First-principles data

reaction Mo(EtCp)2* + H* → Mo(EtCp)* + EtCpH* on Mo(110), EtCpH: 1-ethylcyclopentadiene | optB88-vdW//rev-vdW-DF2 (remark: the same calculation in rev-vdW-DF2 missed its lab check; the saddle is only one stage's, and another may be higher; DFT didn't follow the whole path) | activation energy Ea (reference: reactants adsorbed separately) 1.65 eV